| Compound | Symmetry | Case | Method | Result |
|---|---|---|---|---|
| La4AuO4I3 | Amm2 | 197Au Mössbauer spectrum | r²SCAN+rVV10 | quadrupole splitting (Au) -0.71 mm/s; field gradient Vzz (Au) -6.61 ×10²¹ V/m²; field gradient's asymmetry (Au) 0.26 |
| Ca2AuP | Amm2 | 197Au Mössbauer spectrum | r2SCAN | quadrupole splitting (Au) 4.88 mm/s; field gradient Vzz (Au) 45.7 ×10²¹ V/m²; field gradient's asymmetry (Au) 0.22 |
| La2IrSi | P21/m | 193Ir Mössbauer spectrum | r2SCAN | quadrupole splitting (Ir) -7.08 mm/s; field gradient Vzz (Ir) -44.2 ×10²¹ V/m²; field gradient's asymmetry (Ir) 0.49 |
| hexagonal Y₃Au₂In₃ | P6̄2m | Au-197 Mossbauer data | r2SCAN | quadrupole splitting (Au) 0.96 mm/s; field gradient Vzz (Au) 9.02 ×10²¹ V/m²; field gradient's asymmetry (Au) 0.00 |
| monoclinic Ti₄RhIr | C2/m | Ir-193 Mossbauer data | r2SCAN | quadrupole splitting (Ir) -1.49 mm/s; field gradient Vzz (Ir) -9.65 ×10²¹ V/m²; field gradient's asymmetry (Ir) 0.02 |
| tetragonal Sc₂IrAl₈ | P4/mmm | Ir-193 Mossbauer data | r2SCAN | quadrupole splitting (Ir) 0.97 mm/s; field gradient Vzz (Ir) 6.30 ×10²¹ V/m²; field gradient's asymmetry (Ir) 0.00 |
| monoclinic Ca₈Au₂In | C2/m | Au-197 Mossbauer data | r2SCAN | quadrupole splitting (Au) -0.61 mm/s; field gradient Vzz (Au) -5.54 ×10²¹ V/m²; field gradient's asymmetry (Au) 0.46 |
| rhombohedral BaIr₃Si₇ | R3̄c | Ir-193 Mossbauer data | r2SCAN | quadrupole splitting (Ir) 1.08 mm/s; field gradient Vzz (Ir) 6.53 ×10²¹ V/m²; field gradient's asymmetry (Ir) 0.66 |
| monoclinic Zr₂IrAl | P2₁/m | Ir-193 Mossbauer data | r2SCAN | quadrupole splitting (Ir) 2.91 mm/s; field gradient Vzz (Ir) 18.7 ×10²¹ V/m²; field gradient's asymmetry (Ir) 0.24 |
| HfZrFe2Ir2Al2 | P-4m2 | 193Ir Mössbauer spectrum | r2SCAN | quadrupole splitting (Ir) -0.15 mm/s; field gradient Vzz (Ir) -0.85 ×10²¹ V/m²; field gradient's asymmetry (Ir) 0.81 |
| orthorhombic MgIrIn | Pmmm | Ir-193 Mossbauer data | r2SCAN | quadrupole splitting (Ir) -3.05 mm/s; field gradient Vzz (Ir) -18.2 ×10²¹ V/m²; field gradient's asymmetry (Ir) 0.75 |
| orthorhombic La₅Au₂Ge₂ | Cmce | Au-197 Mossbauer data | r2SCAN | quadrupole splitting (Au) -0.47 mm/s; field gradient Vzz (Au) -4.41 ×10²¹ V/m²; field gradient's asymmetry (Au) 0.09 |
| monoclinic La₂RhCuAu | P2₁/m | Au-197 Mossbauer data | r2SCAN | quadrupole splitting (Au) -1.94 mm/s; field gradient Vzz (Au) -17.0 ×10²¹ V/m²; field gradient's asymmetry (Au) 0.70 |
| orthorhombic Nb₁₄RuIr | Cmmm | Ir-193 Mossbauer data | r2SCAN | quadrupole splitting (Ir) 3.15 mm/s; field gradient Vzz (Ir) 20.0 ×10²¹ V/m²; field gradient's asymmetry (Ir) 0.38 |
| MoPd2Au | R3m | 197Au Mössbauer spectrum | r2SCAN | quadrupole splitting (Au) 1.16 mm/s; field gradient Vzz (Au) 10.9 ×10²¹ V/m²; field gradient's asymmetry (Au) 0.00 |
| monoclinic YAuTe₂ | Cc | Au-197 Mossbauer data | r²SCAN+rVV10 | quadrupole splitting (Au) 4.31 mm/s; field gradient Vzz (Au) 39.9 ×10²¹ V/m²; field gradient's asymmetry (Au) 0.34 |